Simulation summary

LAK with a full core hole on r2SCAN geometries run on low-density a-InGaZnO4 (ρ = 5.53 g/cm³), O atom (neighbours Ga at 1.84 Å (which has 4 O), Zn at 1.96 Å (4 O), In at 2.15 Å (5 O)), melt-quench model no. 4, without defects, 1 eV smearing, energy calibration from the experimental ZnO peak position (remark: not checked against measurements; a learned potential made the glass) finished: peak absorption cross section at the oxygen K edge (1st peak out of 4) = 1.05 Mb, oxygen K-edge photoabsorption cross section at peak 2 of 4 = 0.75 Mb, O K-edge NEXAFS cross section at the 3rd of 4 maxima = 0.52 Mb, peak absorption cross section σ_peak at the oxygen K edge (4th peak out of 4) = 0.45 Mb